Calculated properties

[r²SCAN+rVV10//rev-vdW-DF2] *SiH3OH → *SiH2OH + *H over Mo(321) (remark: not checked against measurements): ΔE_rxn (species adsorbed separately) = -1.12 eV
[LAK on r²SCAN geometries] amorphous indium-zinc oxide (1:1 In:Zn), In atom (neighbours O at 2.08, 2.12, 2.23 and 2.41 Å; nearest metal Zn at 2.94 Å; 1.69 Å from the defect) with the most spin in its sphere at an O vacancy (charge +1; the missing O was bonded to 1 In and 3 Zn; nearest metals In at 1.7 Å, Zn at 2.2 Å, Zn at 2.4 Å, Zn at 2.9 Å and Zn at 3.3 Å) (remark: not checked against measurements; a learned potential made the glass; it may ionize in a larger cell; the isotropic part lacks core polarization; this form is never the stable one in HSE06): A_iso(¹¹⁵In) = 3645 MHz, smallest-magnitude eigenvalue of the In-115 hyperfine matrix = 3560 MHz, intermediate-magnitude principal value of the ¹¹⁵In hyperfine tensor = 3568 MHz, principal value of A(¹¹⁵In) with the largest magnitude = 3806 MHz
[r²SCAN+rVV10] clean Ge-terminated Si(001)-(2×1), reaction Sb (second layer) + Ge (top layer) → Sb (top layer) + Ge (second layer) (direct exchange between the top two layers; the two bonded atoms swap places directly, with no adatom or vacancy to help), 2.36 nm² surface cell (remark: not checked against measurements): barrier height = 1.13 eV, reverse activation energy = 1.79 eV, maximum uphill energy along the reaction pathway, from any state to any later one = 1.13 eV
[HSE06] tetragonal barium titanium oxide (P4mm), interstitial Si, Δμi = 0 for all elements, relative to the elemental phases (remark: the perfect host is probably unstable at 0 K; a lower state may be missing; not checked against measurements): defect formation energy E^f for a mid-gap Fermi level = -1.57 eV, thermodynamically stable charge state at EF = E_VBM + Eg/2 = 4 e, defect formation energy ΔHD,q (q = +4, EF = EV) = -8.31 eV
[scalar-relativistic r²SCAN] isolated Ne⁰–Lu⁰ atom pair, lowest state found, referenced to the free atoms (remark: not checked against measurements): interaction energy ΔE_int at 0.6 Å = 563.0 eV, interaction energy ΔE_int at 0.7 Å = 317.3 eV, interaction energy ΔE_int at 0.8 Å = 187.0 eV, interaction energy ΔE_int at 0.9 Å = 116.3 eV, interaction energy ΔE_int at 1 Å = 74.70 eV, interaction energy ΔE_int at 1.1 Å = 48.85 eV
[HSE06] near-interface N vacancy in SiO2/GaN(1-100), 3.4 Å into the GaN from interface 2, site bonded to 4 Ga (remark: one site in one model; shallow levels aren't counted): stable charge state q at EF = EV (GaN) = 3 e, stable charge state at the CBM of GaN = -1 e
[PBE0-D3(BJ)/SMD//B3LYP-D4] scission by HF(aq) with CH3COOH(aq) of the Si–N bond in the Si(NH2)3-N(SiH3)2 cluster model of SiN_x, with 3 extra water molecules treated explicitly, 1 mol L⁻¹ preassembled etchant, via an associative pathway (remark: this method missed its lab check; probably overstates the barrier, as another protonated group would leave first; another path, with a much lower barrier, may be taken instead; ωB97M-V's Si-N barriers are far below those from measured etch rates): largest free energy barrier at 25 °C measured from the reactants or any preceding on- or off-pathway minimum = 84.6 kJ mol⁻¹, base-10 logarithm of the per-bond Eyring rate in s⁻¹ at 25 °C and a pre-associated etchant concentration of 1 mol L⁻¹ = -2.0
[r²SCAN+rVV10//rev-vdW-DF2] adsorption complex of cyclo[CH(SiI3)CHCHCHCH] on the (011) plane of MnP-type RhSi terminated by Si atoms (b the shortest axis, c the longest) (remark: the same calculation in rev-vdW-DF2 missed its lab check): ΔE_ads (negative for stable adsorption) = -2.14 eV, ΔE_form (ref. HI(g), SiH4(g), CH4(g), H2(g)) = 2.35 eV
[rev-vdW-DF2] TiCpCl adsorbed on Si-terminated C54-TiSi2(111): adsorbate net charge from Bader charge analysis = 0.31 e, work-function difference between the surface with and without the adsorbate, one adsorbate per 1.36 nm² = -0.41 eV, highest unscaled harmonic adsorbate frequency ω_max = 3163 cm⁻¹
[ωB97M-V/SMD//B3LYP-D4] aqueous cleavage of the Hf-O bond of Hf(OH)3-OAl(OH)2(H2O) (a cluster model of doped or mixed HfO2) by OH⁻, hydrolysis reaction, 3 additional explicit waters, etchant concentration 1 mol/L (remark: this method missed its lab check; the change with temperature is unreliable; the metal has fewer neighbors than in many solids, so may react far more easily than its film; the metal may hold too few waters; ωB97M-V's barriers on metals are below measured ones; forms with a further bridge, which can be much lower, were left out): Δ‡G at 80 °C (greatest increase from the reactants or any preceding local minimum) = 47.6 kJ mol⁻¹, common logarithm of the transition-state theory (TST) rate per bond per second in 1 molar etchant at 80 °C = 5.8
[r²SCAN+rVV10//rev-vdW-DF2] PH2(ads) → PH(ads) + H(ads) on Ni-terminated δ-Ni2Si(100) (axes b < a < c) (remark: the same calculation in rev-vdW-DF2 missed its lab check): Ea from the adsorbed reactant = 0.37 eV
[HSE06+D3(BJ)//r²SCAN+rVV10] 2-atom Pt cluster on Si(100)-(2×1):H with one H on each dimer atom, lowest-energy configuration found, surface reaction allowed (remark: the same calculation in r2SCAN+rVV10 missed its lab check; it reacts with the surface, and a lower structure may well be missing): cluster binding energy per atom vs. separated adatoms on the surface (positive = bound) = 0.30 eV, E_bind per atom, free-atom reference (positive = stable) = 4.99 eV
[r²SCAN+rVV10] single W adatom on Cu(100) with 0.25 ML Al substituted into the top layer (remark: the adatom is metastable, as it's lower once it enters or rearranges the surface; functionals disagree on its spin; the added element's arrangement is assumed): energy change on exchange with a surface atom = -1.670 eV
[rev-vdW-DF2] atomic Al adsorbed on Al-terminated Al3Ti(110): adsorbate net charge from Bader charge analysis = 0.03 e, work-function difference between the surface with and without the adsorbate, one adsorbate per 1.4 nm² = 0.06 eV, highest unscaled harmonic adsorbate frequency ω_max = 204 cm⁻¹
[rev-vdW-DF2//r²SCAN+rVV10] hydroxylated bixbyite In2O3(111) (3.4 bridging OH/nm²) after adsorption of 0.6 HCl/nm², reaction HCl(g) → HCl(surface, split or whole), 1.78 nm² surface cell (remark: not checked against measurements; a rebuilt layer, which a real surface needn't reach): integral reaction energy at this coverage, averaged from zero coverage = -1.91 eV
[r²SCAN+rVV10] wurtzite AlN with 16.7% Be and 16.7% Hf on the cation sublattice, fully relaxed, single Al32Be8Hf8N48 SQS (remark: this method missed its lab check): kt2 (electromechanical coupling) = 14.3 %